When Cu2GaAl (C2/m) is calculated with DFT-PBEsol (remark: without LO-TO splitting), the top zone-centre optical mode is 300 cm⁻¹. When LiMgSb (P63mc) is calculated with DFT (r2SCAN), the Tr(κL)/3 at 300 K is 4.808 W m-1 K-1, the κL (⊥ c, 300 K) is 4.638 W m-1 K-1 and the average κL at 300 K (isotopically pure) is 4.856 W m-1 K-1. We ran GAM on LiIrSe2 (P-3m1) and found that its lowest optical phonon frequency at Γ (imaginary shown as negative) is 137.5 cm⁻¹. We ran DFT (r2SCAN) on Cs2RbInF6 (Fm-3m) and found that its D_calc is 4.546 g cm⁻³, its mean nearest-neighbour distance is 2.392 Å, its lattice parameter along the a axis is 9.463 Å and its In-site bond length averaged over the 6 nearest neighbours is 2.078 Å. We ran DFT-PBEsol on La4AsTe3 (Cmmm) and found that its cell volume per atom is 31.6 Å^3/atom. We ran DFT (r2SCAN) on AgHgPO4 (Pc) and found that its lowest optical phonon frequency at Γ (imaginary shown as negative) is 27.64 cm⁻¹, its average electronic part of the relative permittivity is 3.567 and its direction-averaged n(0) is 1.889. We ran hybrid DFT (HSE06) on SnPbGe2 (Pmc21) (+1.6% biaxial strain in the (001) plane) and found that its computed VBM–CBM gap is 0.00 eV. When LiPd2In (Fm-3m) is calculated with WC, the N(E) within ~0.2 eV of EF is 0.429 states/eV per atom and the Fermi velocity averaged over the Fermi surface is 7.302 10⁵ m/s. When BaSrSeSO8 (P3m1) is calculated with DFT (r2SCAN) (remark: doubtful: the cell and its end members may not have kept one structure), the mixing energy relative to BaSrS2O8 and BaSrSe2O8 in the P-3m1 structure is 5.133 meV atom⁻¹. When Mo3S3Se2Te (Cm) is calculated with HSE06+D3(BJ), the cell volume per atom is 18.5 Å^3/atom. We ran DFT (r2SCAN) on CaLaAsTe (R3m) and found that its D_calc is 5.074 g cm⁻³, its mean nearest-neighbour distance is 3.077 Å, its lattice parameter along the a axis is 4.447 Å, its length of lattice vector c is 21.87 Å and its Te-site bond length averaged over the 6 nearest neighbours is 3.267 Å. We ran PET-MAD-S 1.6 (machine-learned potential) on Nb6InSn (Pm-3) (-1% strain applied along the [001] axis) and found that its strain energy per atom is 0.951 meV atom⁻¹ and its stress along the uniaxial loading direction (positive for tension) is -1.618 GPa. We ran MACE-MPA-0 (machine-learned potential) on Ba2AgAu (P3m1) and found that its modulus of rigidity (Hill average) is 5.07 GPa, its polycrystalline Young's modulus (Hill) is 13.22 GPa, its elastic stiffness constant C11 is 19.23 GPa, its elastic stiffness constant C12 is 6.25 GPa, its elastic stiffness constant C13 is 8.55 GPa and its elastic stiffness constant C33 is 16.22 GPa. We ran r2SCAN-L on Li2SrSnTe2Se2 (Fmm2) and found that its ΔHf is -1.10 eV atom⁻¹. When Mg3Zn2Se5 (I-4m2) is calculated with DFT-PBEsol, the average electronic part of the relative permittivity is 5.681, the direction-averaged n(0) is 2.383 and the birefringence Δn (ne − no) is -0.048. We ran DFT-PBEsol on B5N3Sb2 (Imm2) and found that its ΔHf is -0.08 eV atom⁻¹.